Simulation summary

## rhombohedral Ba2LaTaO6 in R-3, no. 148, substitutional Fe impurity at the Ta site, on 1 of 4 sublattice sites
r2SCAN+rVV10 results
remark: doubtful: it includes the strain energy of another functional's geometry
substitution energy E_sub: 7.25 eV

## chalcopyrite cadmium germanium phosphide in I-42d, no. 122, substitutional Ni impurity at the Ge site, on 1 of 8 sublattice sites
DFT-r2SCAN results
substitution energy E_sub: 1.28 eV

## tetragonal Ba2MgS2I2 in I4/mmm, no. 139, (100) facet, thickness t = 9.9 Å
DFT-r2SCAN results
surface formation energy: 0.43 J/m^2

## monoclinic YCrO4F in C2/m, no. 12, substitutional S impurity at the O site (site 1 of 3), on 1 of 16 sublattice sites
DFT-r2SCAN results
substitution energy E_sub: 2.86 eV

## trigonal BaFeO6I in P312, no. 149, (11-20) facet, thickness t = 5.2 Å
HSE12s results
remark: not the ground state
computed bandgap: 1.92 eV

## Sr2Pt2GaAl in Ibam, (110) surface, 11.4 Å film
DFT-r2SCAN results
surface formation energy: 0.88 J/m^2

## CsNa2F3 in Immm
DFT-HSE06 results
computed width of the largest electronic gap close to EF: 7.658 eV
computed HOMO-LUMO gap: 7.658 eV

## tetragonal BaCuAsS4 in I-4, no. 82
PET-OMat-S (machine-learned potential) results
ΔEf: -0.70 eV per atom

## tetragonal Pb2OF2 in P42/nmc, no. 137, (100) facet, thickness t = 12.3 Å
DFT-HSE06 results
ionization energy: 7.05 eV

## tetragonal WMoSi2 in P4mm, no. 99
rev-vdW-DF2 results
mean density of states in a window of roughly ±0.4 eV centred on EF: 0.332 states/eV per atom

## rhombohedral Hf2V3Co in R-3m, no. 166, neutral interstitial B, 24-atom simulation cell, with respect to the elemental phases
DFT-PBEsol results
defect formation enthalpy ΔHf: 0.38 eV

## tetragonal CaRu4Sn6 in I-42m, no. 121
DFT-HSE06 results
computed bandgap: 0.00 eV